Calculated properties

| Crystal | Space group | System | Functional | Remark | Defect formation energy [eV] |
|---|---|---|---|---|---|
| GaAlSe3 | R3c | neutral Ga-on-Al antisite, 30-atom cell, from the pure elements | r2SCAN | doubtful | 1.12 |
| HfSnSSe3 | - | neutral Se vacancy (site 3 of 3) in a sheet, 24-atom cell, from the pure elements | PET-OMat-S+D3(BJ) (machine-learned potential) | - | 1.13 |
| MoW3Si2C6 | P3m1 | neutral missing tungsten atom (VW) (site 2 of 3), relative to the pure elements, supercell of 48 atoms | PET-OMat-S (machine-learned potential) | - | 2.44 |
| Al2InSc3N6 | P2/m | neutral missing aluminum atom (VAl), relative to the pure elements, supercell of 24 atoms | PBEsol | doubtful: this method may have relaxed the cell to another structure than the given one | 7.17 |
| Zn2MgO3 | Pmn21 | neutral missing magnesium atom (VMg), relative to the pure elements, supercell of 48 atoms | r2SCAN | - | 8.82 |
| Sn3Y10Te3 | P-62m | neutral tellurium self-interstitial (Te_i), relative to the pure elements, supercell of 32 atoms | r2SCAN | - | -2.37 |
| Sc3SeS2 | Immm | neutral missing selenium atom (VSe), relative to the pure elements, supercell of 30 atoms | r2SCAN | - | 3.72 |
| La4Sb3O4 | C2 | neutral O vacancy (site 2 of 3), 33-atom cell, from the pure elements | MACE-MPA-0 (machine-learned potential) | - | 5.71 |